Computed values

Sc$_4$Ag$_2$ZnGa (space group R-3m) by r²SCAN -> lattice parameter a 4.783 Å, c-axis length 23.46 Å, density 5.687 g/cc, avg. NN distance r$_{NN}$ 2.904 Å, minimum nearest-neighbour distance 2.878 Å
Ag$_2$HgSiSe$_3$Te (space group Cm), (010) face, t$_{film}$ = 4.2 Å by GGA-PBEsol -> valence band maximum below the vacuum level 5.3 eV
KNi$_2$Sb$_2$P$_2$ (space group Immm), (100) face, t$_{film}$ = 12.6 Å by GGA-PBEsol -> calculated band gap 0.0 eV
Mg$_{14}$YSn (space group P-6m2), neutral point defect V$_{Mg}$ (next to 12 Mg), supercell size: 32 atoms by r²SCAN -> DOS within ~0.4 eV of E$_F$ 0.506 states/eV per atom
Li2BaAs2 (space group I4/mmm) by GGA-PBEsol -> calculated highest occupied to lowest unoccupied eigenvalue gap 0.000 eV
TaNbO5 (space group Pmc21) by r²SCAN (remark: doubtful) -> harmonic mean of the directional hole effective masses 4.590 m₀
CaMnGe$_2$O$_7$ (space group C2), neutral point defect Ar$_{i}$, 33-atom supercell, referenced to the pure elements by r²SCAN (remark: doubtful: the cell, or its vacuum, may be too small for this result) -> formation energy 4.5 eV
In$_5$AlAs$_6$ (space group P31m), (10-10) face, t$_{film}$ = 6.4 Å by r2SCAN+D3(BJ) -> surface energy 0.7 J/m2